Calculated properties

According to DD-PBE0, V_O in low-density a-InGaZnO₄ (5.53 g/cm³) (S6 (168-atom structural model)) (remark: a learned potential made the glass; not checked against measurements) has a long-range diffusion barrier relative to the most stable site, q = +2 of 1.40 eV.